With DD-RSH-CAM, we obtain for rhodium incorporated on the tungsten sublattice (Rh_W) in tungsten trioxide (P21/c, monoclinic) (remark: this charge state isn't settled) a d_NN(Rh–O) at q = +3 of 1.77 angstrom and a rhodium displacement from the lattice site in the +3 charge state of 0.18 angstrom.
With DD-RSH-CAM, we obtain for rhodium incorporated on the barium sublattice (Rh_Ba) in tetragonal perovskite barium titanate (remark: the perfect host is probably unstable at 0 K) a d_NN(Rh–O) at q = +3 of 1.67 angstrom, a rhodium displacement from the lattice site in the +3 charge state of 1.32 angstrom, a d_NN(Rh–O) at q = +2 of 1.87 angstrom, a rhodium displacement from the lattice site in the +2 charge state of 1.06 angstrom, a d_NN(Rh–O) at q = +1 of 1.89 angstrom and a rhodium displacement from the lattice site in the +1 charge state of 1.03 angstrom.
With DD-RSH-CAM, we obtain for rhodium incorporated on the silicon sublattice (Rh_Si) in zircon (ZrSiO4) a d_NN(Rh–O) at q = -1 of 1.89 angstrom, a rhodium displacement from the lattice site in the -1 charge state of 0.31 angstrom, a d_NN(Rh–O) at q = -2 of 1.91 angstrom, a rhodium displacement from the lattice site in the -2 charge state of 0.57 angstrom, a d_NN(Rh–O) at q = -3 of 1.99 angstrom and a rhodium displacement from the lattice site in the -3 charge state of 0.71 angstrom.
Calculations on rhodium incorporated on the gallium sublattice (Rh_Ga) in α-gallium oxide with HSE06 hybrid DFT yield a d_NN(Rh–O) at q = +3 of 1.85 angstrom, a rhodium displacement from the lattice site in the +3 charge state of 0.14 angstrom, a d_NN(Rh–O) at q = +2 of 1.82 angstrom, a rhodium displacement from the lattice site in the +2 charge state of 0.14 angstrom, a d_NN(Rh–O) at q = +1 of 1.95 angstrom and a rhodium displacement from the lattice site in the +1 charge state of 0.13 angstrom.
Calculations on rhodium incorporated on the copper sublattice (Rh_Cu) in cuprite cuprous oxide with r2SCAN meta-GGA (remark: this charge state isn't settled) yield a d_NN(Rh–O) at q = 0 of 2.06 angstrom and a rhodium displacement from the lattice site in the 0 charge state of 0.00 angstrom.
With HSE06 hybrid DFT, we obtain for rhodium incorporated on the zirconium sublattice (Rh_Zr) in HZO (Cmmm, orthorhombic) (remark: this charge state isn't settled) a d_NN(Rh–O) at q = +3 of 1.89 angstrom and a rhodium displacement from the lattice site in the +3 charge state of 0.10 angstrom.
Calculations on rhodium incorporated on the aluminum sublattice (Rh_Al) in rhombohedral lanthanum aluminate (R-3c, rhombohedral) with HSE06 hybrid DFT yield a d_NN(Rh–O) at q = +2 of 1.88 angstrom, a rhodium displacement from the lattice site in the +2 charge state of 0.00 angstrom, a d_NN(Rh–O) at q = +1 of 1.94 angstrom, a rhodium displacement from the lattice site in the +1 charge state of 0.00 angstrom, a d_NN(Rh–O) at q = 0 of 2.00 angstrom and a rhodium displacement from the lattice site in the 0 charge state of 0.00 angstrom.